First-principles data

When V2CuRuNi2Ga2 in C222 is calculated with DFT-HSE06, the formation energy is -0.28 eV/atom.
We ran MS-B86bl on Hf3WO8 in Immm (remark: doubtful: it includes the strain energy of another functional's geometry) and found that its formation energy is -2.82 eV/atom.
We ran DFT-r2SCAN on InB4P3As2 in I-4m2 and found that its formation energy is -0.19 eV/atom.
We ran rev-vdW-DF2 on AlSe in Fm-3m and found that its formation energy is -0.50 eV/atom.
When Hf2CdC in R3m is calculated with r2SCAN+SOC (remark: doubtful: it includes the strain energy of another functional's geometry), the formation energy is -0.64 eV/atom.
We ran TM on Zr4CN2O in P2/m (remark: doubtful: it includes the strain energy of another functional's geometry) and found that its formation energy is -1.90 eV/atom.
We ran OFR2 on TaTi5Rh2 in P-4m2 (remark: doubtful: it includes the strain energy of another functional's geometry) and found that its formation energy is -0.40 eV/atom.
We ran optB88-vdW on ordered Hg0.4Zn0.6S0.4Te0.6 in R3m (remark: doubtful: it includes the strain energy of another functional's geometry) and found that its formation energy is -0.35 eV/atom.
When SrCaNI in R-3m is calculated with revTPSS, the formation energy is -1.24 eV/atom.
We ran DFT-r2SCAN on Li3PS4 in P-43m and found that its formation energy is -1.04 eV/atom.
We ran DFT-PBEsol on Ca2InSn in P4/mmm and found that its formation energy is -0.60 eV/atom.
When Pd2CuAl4 in P4/mmm is calculated with WC (remark: doubtful: it includes the strain energy of another functional's geometry), the formation energy is -0.57 eV/atom.
When ordered K0.5Na1.5Se in P-4m2 is calculated with DFT-HSE06 (remark: doubtful: it includes the strain energy of another functional's geometry), the formation energy is -1.15 eV/atom.
We ran AM05 on Pt4S3O in I-42m (remark: doubtful: it includes the strain energy of another functional's geometry) and found that its formation energy is -0.34 eV/atom.
We ran PET-OMat-S+D3(BJ) (machine-learned potential) on Cd3Se2Te in I-4m2 and found that its formation energy is -0.48 eV/atom.
When ZnInGaSe4 in I-4 is calculated with N12, the formation energy is -0.57 eV/atom.